CdGaAlS4 (I-4); HSEsol; calculated smallest direct gap 3.55 eV; density 3.62 g/cc; energy relative to competing phases 11 meV/atom
triclinic Sr₂Sc₂(B₂O₅)(BO₃)₂ (P1̄); evGW0 from r²SCAN; evGW0 direct band gap 8.32 eV
orthorhombic SrVTcB₆ (Imm2); r2SCAN meta-GGA; E_form -0.47 eV atom⁻¹
orthorhombic Ba₃In₂Sn₂ (Immm); r2SCAN meta-GGA; E_form -0.75 eV atom⁻¹
tetragonal BOF (I4̄); r²SCAN0; E_form -2.81 eV atom⁻¹ [observed: B3O3F3 (phase not stated): formation enthalpy -2454 kJ/mol, or -2.826 eV/atom (298.15 K, solution calorimetry)]
orthorhombic VMoBC (Cmcm); DFT (PBE); density 7.13 g/cc; E_coh per atom 6.94 eV atom⁻¹; electronic density of states at the Fermi level N(E_F) 0.48 per eV per atom
monoclinic K₃BCl₆ (C2/m); r²SCAN+rVV10; average volume per atom 28.9 Å³/atom
monoclinic NiZr₂S₄ (Cm); DD-r²SCANH with spin-orbit coupling; DD-r²SCANH E_g(min. direct) − E_g(fundamental) 0.00 eV